Computed values

| Formula | System | Functional | Remark | Solute segregation energy, referenced to a substitutional site in bulk CoSi2 (negative values favour segregation) [eV] |
|---|---|---|---|---|
| Ti incorporated on the Si sublattice where Si-terminated CoSi2(111) meets N-terminated WC-type TaN(0001) in a coincidence lattice | substitutional at the Si site under greatest compression, 0.86 nm² per solute, 7:12 supercell matching, rotation 10.9°, in-plane strain in TaN of -2.2% and -2.2% | r2SCAN | not checked against measurements; an idealized interface, with no sites tried inside the TaN; a lower structure may exist; the clean interface may be only metastable | -2.11 |